Calculations on (dimethylamino)trimethylsilane adsorbed on H-passivated Ge(100)-2×1 with each dimer atom bonded to one H (simulation cell cross-section 1.28 nm²) with ωB97M-V//r2SCAN+rVV10 (remark: not checked against measurements) yield a molecular adsorption energy (negative if bound) of -0.52 eV.
With r2SCAN+rVV10, we obtain for the reaction Si-H + H2 → Si-H + H2 of one molecule with one Si-H bond in hydrogenated amorphous silicon carbonitride (SiCN:H) with 39% H (modelled as Si36N22C28H54) (at one 1.46 Å bond picked for a low product, with the attacked Si bonded to 1 H and 3 N, and the leaving H to 1 Si) (remark: the glass is a bond-switching model; an exchange, so it measures only a rearrangement of the glass) a zero-point correction to the reaction energy (from the free gas and the empty glass, with the by-product removed to the gas) of -0.01 eV.
Calculations on the reaction Si2H6(g) + H* → SiH3* + SiH4(g) (exchange with a surface group; the molecule's Si atom gives one of its own H atoms to the leaving group, and takes the surface's) at a surface Si atom on H-covered Si(001)-2×1, with one P atom just under the site (2.36 nm² cell) with r2SCAN+rVV10 yield a length of the new Si-Si bond in the product of 2.34 Å and a length of the new Si-H bond in the product of 1.49 Å.
With transition-state theory on optB88-vdW//r2SCAN+rVV10, we obtain for bis(cyclopentadienyl)dihydridomolybdenum adsorbed on a full inhibitor layer of aniline (bound by aniline → C6H6N* + ½ H2; 4.5 per nm²) on bare TiN(100) surface (simulation cell cross-section 1.78 nm²) (remark: not checked against measurements; its electronic state is in doubt; with estimated vibrations) a Arrhenius activation energy of molecular desorption (250 °C) of 0.54 eV, a log10 of the rate constant of molecular desorption in s⁻¹ (150 °C) of 10.6, a log10 of the rate constant of molecular desorption in s⁻¹ (250 °C) of 11.8 and a log10 of the rate constant of molecular desorption in s⁻¹ (350 °C) of 12.7.